Simulation summary

## RbNaSc₂S₄ in P6̄m2, hexagonal
HSE06 results
computed band-gap energy: 2.76 eV

## L10 VIr in P4/mmm, +3.6% shear strain between [110] and [001]
PBEsol+DMFT results
highest long-lived on-site d-electron moment in the paramagnetic (PM) phase: 0.301 μ_B
largest instantaneous d-electron local moment: 1.867 μ_B
m*/m_band: 1.272

## Ba₂ScAgO₄ in P4/mmm, tetragonal
r2SCAN results
hole effective mass mh* harmonically averaged over directions: 0.915 mₑ

## Co4Al3GaGe4 in I4mm
LAK results
remark: doubtful: it includes the strain energy of another functional's geometry
formation enthalpy: -0.10 eV atom⁻¹

## RbKMgGeO₄ in I4̄, tetragonal
optPBE-vdW results
B0: 57 GPa

## MgTiRhIn in F4̄3m, cubic
DD-r²SCANH results
computed minimum direct band gap: 1.464 eV

## LaCoPoO₆ in P312, trigonal, +4.5% (0001) biaxial strain, out-of-plane dimension fixed
r2SCAN results
lowest zone-center optical phonon frequency (negative if imaginary): 91.30 cm^-1

## BaScLiSSe2 in Cmcm, +2% biaxial strain in the (100) plane
PET-MAD-S 1.6 (machine-learned potential) results
average volume per atom: 24.3 A^3/atom